wurtzite gallium nitride in P63mc, #186, F substituting for N (F_N), charge state 0, optimized geometry with off-center F, similar to an interstitial-vacancy complex
functional: r²SCAN
distance r(F–Ga) to the nearest Ga (counting atoms neighbouring F or its initial position): 1.93 Å
F–Ga distance for the 2nd nearest Ga atom among the neighbors of F and of its initial site: 1.97 Å
3rd shortest F–Ga distance, counting neighbors of F and of its unrelaxed position: 2.23 Å
distance r(F–N) to the nearest N (counting atoms neighbouring F or its initial position): 2.53 Å
F–N distance for the 2nd nearest N atom among the neighbors of F and of its initial site: 2.56 Å
fluorine–gallium separation for the 4th closest Ga in the combined coordination environment of F and its unrelaxed site: 2.81 Å

ZB gallium arsenide, F substituting for As (F_As), q = +2, with off-site relaxation of the fluorine atom
functional: HSE
fluorine–gallium separation (2 closest Ga atoms neighbouring F or its initial position): 2.05 Å
longitudinal force constant between F and each of the 2 nearest Ga atoms neighboring it or its starting site: 1.4 eV/Å²
d(F–Ga) for the 3rd–4th closest Ga atoms among the neighbours of F and of its original site: 3.49 Å
F–Ga stretching force constant for the 3rd to 4th nearest Ga among the neighbors of F and of its initial site: -0.4 eV/Å²